DFT results

Q: What does GW (G0W0 from r2SCAN) give for Li3IrH6 [P-31m] (start: r²SCAN)?
A: The calculated band gap is 5.94 eV.

Task: estimate the r2SCAN+U result for MgMn2MoO6 [Ibca].
Answer: volume 11.0 Å³ per atom

Task: estimate the HSE06 result for lithium hexafluoroarsenate [R3̄, no. 148].
Answer: calculated band gap 8.38 eV

Task: estimate the r2SCAN+U result for Cu₂FeAlO₅ [P1̄, no. 2].
Answer: largest atomic moment 3.76 μB, magnetisation 0.00 T and lead of parallel spins over the best other order -80 meV per magnetic atom

Task: estimate the r2SCAN+rVV10 result for CrP2N5 [C2/c].
Answer: net moment 0.12 μB per atom

Task: estimate the r2SCAN+U result for Ba₂MnF₇ [C2/m, no. 12].
Answer: volume 15.8 Å³ per atom

Task: estimate the r2SCAN result for sodium hexafluoroantimonate [Ia3̄, no. 206].
Answer: energy of formation -2.71 eV per atom
As measured, NaSbF6 (Fm-3m) has a formation enthalpy of -2060 kJ/mol (298 K).

Task: estimate the r2SCAN+rVV10 result for NiAgZnBi₂ [R3m, no. 160].
Answer: volume 21.3 Å³ per atom

Q: What does r2SCAN give for wurtzite magnesium selenide?
A: The energy of formation is -1.47 eV per atom.
In experiments on MgSe (rocksalt, Fm-3m), the formation enthalpy is -272.3 kJ/mol (298 K).

Q: What does r2SCAN+U give for copper ferrite [Imma, no. 74]?
A: The largest atomic moment is 3.92 μB, the magnetisation is 0.00 T and the lead of parallel spins over the best other order is -181 meV per magnetic atom.
In the lab, CuFe2O4 (tetragonal spinel, I41/amd) shows a saturation magnetisation of 0.17 T.

Q: What does r2SCAN+rVV10 give for La₂NiSnS₆ [P1̄, no. 2]?
A: The volume is 20.6 Å³ per atom.

Task: estimate the r2SCAN+U result for Cr₅O₁₂ [Pbcn, no. 60].
Answer: volume 14.2 Å³ per atom

Q: What does a photovoltaic cell's simulation (drift-diffusion from r2SCAN and HSE06, with an input set by hand) give for MgZnSe₂ [Pna2₁, no. 33] (light: 405, lifetime: 1, gap: HSE06, bands: semilocal, shift: -0.14) (remark: with an input set by hand)?
A: The cell efficiency under the laser at 405 nm is 64.4 %, the open-circuit voltage under the laser at 405 nm is 2.32 V, the short-circuit current per watt under the laser at 405 nm is 314 mA/W and the fill factor under the laser at 405 nm is 88 %.

Task: estimate the r2SCAN result for HfWO₄ [P2₁/c, no. 14] (non-spin-polarized).
Answer: volume 11.7 Å³ per atom

Q: What does r2SCAN give for Ba3MgTe4 [P21/m]?
A: The density is 4.96 g/cm³, the energy above competing phases is 15 meV/atom and the cohesive energy is 3.95 eV/atom.

Q: What does r2SCAN give for In5Si2 [R-3m]?
A: The net moment is 0.00 μB per atom.